When Mg2ZrTaN4 (Imma, #74) (Imma configuration, 62% heteroatomic pairs) is calculated with r²SCAN, the computed band gap is 0.00 eV.
We ran PBEsol on Sr2LiAgIn4Si2 (Amm2, #38) and found that its near-Fermi-level density of states (DOS, window half-width ≈ 0.2 eV) is 0.235 states/eV per atom.